[transition-state theory on rev-vdW-DF2//r2SCAN+rVV10] amorphous SiO2 with a surface OH density of 4.1 nm⁻², etch step (*O)2Si(OH)2 + H2O(g) → (*O)Si(OH)3 + *OH (H2O breaking the Si-O back bond, with a neighbouring group of the surface as the proton's relay; once the site has reacted with 1 H2O), at the Si that starts bonded to O at 1.61, O at 1.63, O at 1.63 and O at 1.63 Å, whose 1.63 Å bond breaks, 1.45 nm² cell (remark: r2SCAN+rVV10 missed its lab check on barriers; one patch of a glass that a learned potential made; one site of one small amorphous model; the surface is metastable, as it has a lower form): log₁₀ of the barrier-crossing rate (s⁻¹ per free site) from the gas phase at 250 °C and 1 Torr = -8.8, log₁₀ of the barrier-crossing rate (s⁻¹ per free site) from the gas phase at 600 °C and 1 Torr = -4.8, log10 of the forward rate constant (s⁻¹) at 25 °C, starting from the adsorbed reactant = -16.6, log10 of the forward rate constant (s⁻¹) at 250 °C, starting from the adsorbed reactant = -4.6, log10 of the forward rate constant (s⁻¹) at 600 °C, starting from the adsorbed reactant = 1.7
[transition-state theory on HSE06-D3(BJ)//r2SCAN+rVV10 with a CCSD(T) cluster correction] Si(100)-(2×1):Cl with one Cl per dimer atom, etch step (*Si)2(*SiCl)SiCl + H2O(g) → (*Si)2(*SiCl)Si(OH) + HCl(g) (H2O replacing Cl), 1.18 nm² cell (remark: r2SCAN+rVV10 missed its lab check on barriers): log₁₀ of the barrier-crossing rate (s⁻¹ per free site) from the gas phase at 25 °C and 1 Torr = -9.4, log₁₀ of the barrier-crossing rate (s⁻¹ per free site) from the gas phase at 250 °C and 1 Torr = -4.6, log₁₀ of the barrier-crossing rate (s⁻¹ per free site) from the gas phase at 600 °C and 1 Torr = -1.9, log10 of the forward rate constant (s⁻¹) at 25 °C, starting from the adsorbed reactant = -3.3, log10 of the forward rate constant (s⁻¹) at 250 °C, starting from the adsorbed reactant = 3.2